Simulation summary

rev-vdW-DF2 gives O1-NiO2 (space group P-3m1) (started as P-3m1) a second-order elastic constant C33 of 38.39 GPa, a second-order elastic constant C44 of 11.05 GPa and a Voigt-Reuss-Hill Poisson ratio ν_VRH of 0.243. DFT (r2SCAN) predicts that Sc2In3AlN6 (space group P3m1) has a second-order elastic constant C33 of 423.4 GPa, a second-order elastic constant C44 of 111.9 GPa, a Voigt-Reuss-Hill Poisson ratio ν_VRH of 0.249, a longitudinal sound velocity v_l (polycrystalline) of 7.537 km/s, a polycrystalline transverse sound velocity of 4.359 km/s and a Debye characteristic temperature from elastic data of 637.5 K. DFT-PBEsol gives Ta3Mo2CN4 (space group P3m1) a second-order elastic constant C33 of 824.6 GPa, a second-order elastic constant C44 of 211.9 GPa, a Voigt-Reuss-Hill Poisson ratio ν_VRH of 0.234, a longitudinal sound velocity v_l (polycrystalline) of 7.273 km/s, a polycrystalline transverse sound velocity of 4.289 km/s and a Debye characteristic temperature from elastic data of 647.6 K. rVV10 gives CaRuAs (space group P4/nmm) a second-order elastic constant C33 of 72.72 GPa, a second-order elastic constant C44 of 34.72 GPa and a Voigt-Reuss-Hill Poisson ratio ν_VRH of 0.257.